DFT results

Calculations on InS in Immm with r²SCAN+rVV10 yield an average Bader charge of In of 0.98 e and an average Bader charge of S of -0.98 e.
With r2SCAN, we obtain for NiAsSe in Pca21 an interband contribution to ε$_{2}$ at 3 eV of 22 and an interband contribution to ε$_{2}$ at 5 eV of 8.3.
Calculations on La2MgBi5 in Cmmm with r²SCAN+rVV10 yield a width of the hyperbolic region of 0.00 eV and an average imaginary part of the interband relative permittivity (800–2500 nm) of 45.
Calculations on Al$_{2}$Co in I4/mmm, #139 with r2SCAN yield a 400–700 nm absorption cross section per volume of a sphere in water in the small-particle limit of 9.1 μm²/μm³ and a 700–1350 nm absorption cross section per volume of a sphere in water in the small-particle limit of 3.8 μm²/μm³.
Calculations on BiSc$_{3}$Sb$_{2}$ in Immm, #71 with r²SCAN+rVV10 yield a bare intraband plasma frequency ħω_p of 2.66 eV, a lowest plasmon energy of 15.58 eV, an absorptance averaged over the solar spectrum in the opaque limit of 55 %, a luminous transmittance T$_{lum}$ for a 10 nm thin film of 27 %, a width of the hyperbolic region of 0.00 eV and an average imaginary part of the interband relative permittivity (800–2500 nm) of 12.
With r2SCAN, we obtain for Zr$_{4}$C$_{2}$BiAs in P-6m2, #187 a calculated energy band gap of 0.00 eV.
With r²SCAN + SOC, we obtain for InCdAgS$_{3}$ in Cm, #8 an energy separation of the spin-split valence bands of 2 meV, a spin-splitting coefficient α$_{VB}$ of 0.17 eV Å, a spin-orbit-induced spin splitting in the conduction band of 0.00 meV and a conduction-band spin-splitting constant α of 0.07 eV Å.
Calculations on Ga$_{2}$IrRu in P4/mmm, #123 with r2SCAN yield a resistivity–mean free path product along the worst axis of 11.1 ×10⁻¹⁶ Ω m².